Calculated properties

Within r2SCAN+rVV10, ZnSnSbAs (I2₁2₁2₁, no. 24) (300 K) is found to have an upper cut-off frequency enclosing 50% of the integrated spectral thermal conductivity κ(ω) for 100 nm grains of 51 cm^-1 and an upper cut-off frequency enclosing 90% of the integrated spectral thermal conductivity κ(ω) for 100 nm grains of 106 cm^-1.
Ca₂SnO₂S₂ (C2/m, no. 12) (600 K) was studied in r2SCAN meta-GGA, where its upper cut-off frequency enclosing 50% of the integrated spectral thermal conductivity κ(ω) for 100 nm grains equals 74 cm^-1 and its upper cut-off frequency enclosing 90% of the integrated spectral thermal conductivity κ(ω) for 100 nm grains equals 294 cm^-1.
Within r2SCAN meta-GGA, ZnAlON (Pmc2₁, no. 26) (300 K) is found to have an upper cut-off frequency enclosing 50% of the integrated spectral thermal conductivity κ(ω) for 100 nm grains of 115 cm^-1 and an upper cut-off frequency enclosing 90% of the integrated spectral thermal conductivity κ(ω) for 100 nm grains of 410 cm^-1.
Mg₁₄CoVO₁₆ (Pmmm, no. 47) (600 K) was studied in r2SCAN+U, where its upper cut-off frequency enclosing 50% of the integrated spectral thermal conductivity κ(ω) for 100 nm grains equals 158 cm^-1 and its upper cut-off frequency enclosing 90% of the integrated spectral thermal conductivity κ(ω) for 100 nm grains equals 384 cm^-1.
sulvanite Cu3NbSe4 (P-43m) (at 300 K) was studied in r2SCAN meta-GGA, where its upper cut-off frequency enclosing 50% of the integrated spectral thermal conductivity κ(ω) for 100 nm grains equals 48 cm^-1 and its upper cut-off frequency enclosing 90% of the integrated spectral thermal conductivity κ(ω) for 100 nm grains equals 82 cm^-1.
27R-SiC (R3m, no. 160) (300 K) was studied in r2SCAN meta-GGA, where its upper cut-off frequency enclosing 50% of the integrated spectral thermal conductivity κ(ω) for 100 nm grains equals 298 cm^-1 and its upper cut-off frequency enclosing 90% of the integrated spectral thermal conductivity κ(ω) for 100 nm grains equals 460 cm^-1.
Within r2SCAN meta-GGA, GaAl2CrS6 (C2/c) (at 300 K) is found to have an upper cut-off frequency enclosing 50% of the integrated spectral thermal conductivity κ(ω) for 100 nm grains of 63 cm^-1 and an upper cut-off frequency enclosing 90% of the integrated spectral thermal conductivity κ(ω) for 100 nm grains of 200 cm^-1.
LaScSe₃ (Pnma, no. 62) (300 K) was studied in r2SCAN+rVV10, where its upper cut-off frequency enclosing 50% of the integrated spectral thermal conductivity κ(ω) for 100 nm grains equals 66 cm^-1 and its upper cut-off frequency enclosing 90% of the integrated spectral thermal conductivity κ(ω) for 100 nm grains equals 160 cm^-1.